First-principles data

crystal & symmetry & case & method & V solution enthalpy [eV] & enthalpy of solution of V at saturation [eV] & change in supercell volume due to one V atom [Å³] \\
\hline
Ti$_4$CN$_3$ & R$\bar{3}$m, no. 166 & single vanadium impurity atom & r2SCAN & -0.86 & 0.35 & -1.9 \\